| crystal | symmetry | system | lab value | method | remark | CBM effective mass [m_e] |
|---|---|---|---|---|---|---|
| CsCu2P | I41/amd | - | - | HSE06 | - | 0.42 |
| BeMg3S4 | I-42m | - | - | HSE03 | - | 0.43 |
| rock-salt SrO | Fm-3m | +1% biaxial strain in the (110) plane | unstrained SrO (Fm-3m): electron mass = 0.77 m_e (polaron, Hall mobility) | HSE06 | doubtful | 0.51 |
| CdHgZn2S4 | Ama2 | - | - | PBEsol+D3(BJ) | - | 0.10 |
| S3SeW2 | Cm | -1.2% (100) biaxial strain | - | GFN1-xTB (tight binding) | doubtful: it relaxed to a cell whose proportions differ from the given one's by over 8% | 0.62 |
| lithium bismuthate (LiBiO3) | R3c | - | - | LDA | - | 0.49 |
| tristrontium aluminate (Sr3Al2O6) | I4/mmm | (100) biaxial strain, ε_∥ = +2.4%, ε_⊥ = 0 | - | LAK | - | 0.58 |
| CdPb2ZnO4 | Imm2 | at 2.5 GPa | - | PBEsol | - | 0.22 |
| vanadium pentasulfide (V2S5) | Pmmn | - | - | HISS | - | 1.20 |
| CaCdHP | P63mc | -2% (0001) biaxial strain | - | TASK | - | 0.45 |
| tin(IV) fluoride (SnF4) | C2/c | at a pressure of 4 GPa | - | r²SCAN+D3(BJ) | - | 0.49 |
| CdCl6CsLa | P312 | - | - | HSE06 | - | 0.71 |